Formula & Space group & System & Method & Remark & top zone-centre optical mode [cm⁻¹] \\
\hline
Mg3V2O8 & Cmce & +1% biaxial strain in the (001) plane & r²SCAN & without LO-TO splitting & 918 \\